Computed values

At the r²SCAN+rVV10 shifted to the HSE06 gap level, C15H14FNO4 (Pc) shows a static refractive index n(0) of 1.69, a clamped-ion dielectric permittivity ε(∞) of 2.87, a 589 nm refractive index of 1.72, a Δn(λ → ∞) of 0.148, a Δn at 589 nm of 0.162 and a Vd of 34.

At the r²SCAN shifted to the HSE06 gap level, La4O4SeS2 (Amm2) shows a static refractive index n(0) of 2.33, a clamped-ion dielectric permittivity ε(∞) of 5.41, a 589 nm refractive index of 2.46, a Δn(λ → ∞) of 0.410, a Δn at 589 nm of 0.571 and a Vd of 12.